DFT results

Formula  Case  Method  Remark  Highest occupied level of the slab's upper half (relative to vacuum) [eV]  Lowest unoccupied level of the slab's upper half (relative to vacuum) [eV]
rearranged F-bearing amorphous SiO2 surface at an adsorbed HF coverage of 4.1 nm⁻²  surface area of 1.45 nm² per cell  HSE06//r2SCAN+rVV10  a rebuilt layer, which a real surface needn't reach; one patch of a glass that a learned potential made  -9.77  -1.96